Calculated properties

- lutetium indium gallium nitride (LuInGa2N4) (space group #82): GGA-PBEsol hole effective mass mh* harmonically averaged over directions 1.522 mₑ, arithmetic mean of the Voigt and Reuss shear moduli 57.80 GPa, aggregate Young's modulus Y (VRH) 154.3 GPa, c11 211.1 GPa, c12 129.6 GPa
- silver sodium lanthanum iodide (AgNa2LaI6) (space group #146): r2SCAN+D3(BJ) (remark: doubtful) hole effective mass mh* harmonically averaged over directions 1.614 mₑ
- lutetium scandium titanium oxide (LuScTi2O7) (space group #5): TASK (remark: doubtful) hole effective mass mh* harmonically averaged over directions 1.850 mₑ
- CsIrTe2 (space group P63/mmc): GGA-PBEsol hole effective mass mh* harmonically averaged over directions 1.080 mₑ, arithmetic mean of the Voigt and Reuss shear moduli 26.74 GPa, aggregate Young's modulus Y (VRH) 67.95 GPa, c11 108.0 GPa, c12 43.42 GPa
- radium titanium oxide (RaTiO3) (space group #221): OFR2 hole effective mass mh* harmonically averaged over directions 0.567 mₑ
- SnGeSiO6 (space group #149): GGA-PBEsol (remark: doubtful) hole effective mass mh* harmonically averaged over directions 2.963 mₑ
- sodium thallium indium oxide (Na3Tl2InO6) (space group #12): GGA-PBEsol hole effective mass mh* harmonically averaged over directions 1.261 mₑ, arithmetic mean of the Voigt and Reuss shear moduli 46.49 GPa, aggregate Young's modulus Y (VRH) 118.6 GPa, Poisson's ratio (Voigt–Reuss–Hill average) 0.275, longitudinal sound speed in the polycrystalline material 4.544 km s⁻¹
- Li2CaMgBr5Cl (space group #1): r2SCAN+D3(BJ) hole effective mass mh* harmonically averaged over directions 1.325 mₑ
- Cs2HgFBr3 (space group #71): r2SCAN meta-GGA hole effective mass mh* harmonically averaged over directions 0.850 mₑ
- NaHSe (space group Amm2): DFT-LDA hole effective mass mh* harmonically averaged over directions 0.764 mₑ
- ordered Ge0.75Si0.25 (space group #115), under 6 GPa: LAK hole effective mass mh* harmonically averaged over directions 0.158 mₑ
- cesium lanthanum scandium sulfide (Cs3LaSc2S6) (space group #8): r2SCAN meta-GGA (remark: doubtful) hole effective mass mh* harmonically averaged over directions 0.805 mₑ